Computed values

non-crystalline InGaZnO4, Ga atom (bonded to 4 O; 3.76 Å from the defect) at an O vacancy holding two H (charge 0; as two H on metals; the missing O was bonded to 1 Ga and 2 Zn; nearest metals Zn at 1.5 Å, Zn at 2.7 Å, Zn at 2.8 Å, Zn at 3.5 Å and Ga at 3.5 Å) by LAK on r2SCAN geometries (remark: such values missed their lab check; a learned potential made the glass; the structure isn't a minimum in HSE06; includes a lasting rearrangement of the glass) => gallium-71 quadrupolar coupling C_Q 7.2 MHz